Calculated properties

Calculations on the perovskite compound AgNbO₃ (stress-free P21/c reference state, axes a_pc ≤ b_pc ≤ c_pc, monodomain at 0 K, fixed-strain boundary conditions) with r2SCAN+rVV10 with PBEsol's Born charges and ε∞ (remark: this method missed its lab check) yield a static ε_r (E ∥ a) of 81.9, a static dielectric constant along b of 81.9 and a static relative permittivity along the c axis of 38.5.

With HSE06 hybrid DFT, we obtain for Sn replacing Al (Sn_Al) in AlN (charge state +1) a Sn-N bond length (3 nearest N atoms) of 2.02 Å, a Sn–N bond-stretching force constant (3 nearest N neighbours) of 14.3 eV/Å², a separation between tin and its 4th closest neighboring nitrogen atom of 2.04 Å and a Sn–N stretching force constant for the 4th nearest N atom of 12.3 eV/Å².